## oxygen vacancy near the a-Al2O3/a-SiO2 interface, distance to interface 1 = 1.2 Å, in a-Al2O3, Al coordination number 3
TASK results
remark: one site in one model; shallow levels aren't counted; a nearby site is lower; a lower state of another sort isn't counted; includes a wider rearrangement of the stack; a lower structure may be missing
stable charge with the Fermi level at the VBM of amorphous Al2O3: 2 e
stable charge with the Fermi level at the CBM of amorphous Al2O3: 0.00 e